DFT results

[AM05] BaIn2 in Imma (remark: doubtful: the average over energy may be far from the value at the Fermi level itself, and can even change the other way): density of states within about 0.4 eV of the Fermi energy = 0.325 states/eV per atom
[r2SCAN meta-GGA] NaScSe2 in I-42d (remark: doubtful: it relaxed to a cell whose proportions differ from the given one's by over 8%): low-frequency dielectric constant = 7.1
[MN15-L] tetragonal Al1 Ga2 N4 Sc1 in P-4m2, tetragonal: calculated minimum direct band gap = 3.019 eV
[HSE06 hybrid DFT] tetragonal cadmium monoxide in I4/m, tetragonal: calculated band gap = 1.59 eV [experiment: CdO (phase not stated): band gap 0.84 eV (low-temperature data where available)]